First-principles data

| Formula | Symmetry | System | Method | Hole mass (harmonic mean over directions) [m_e] | Energy relative to the unstrained cell [meV/atom] | Mean in-plane stress, positive in tension [GPa] |
|---|---|---|---|---|---|---|
| trigonal Al6Te2Se3S | P3m1 | (0001) biaxial strain, ε = -2% | r2SCAN+D3(BJ) | 0.317 | 7.964 | -2.484 |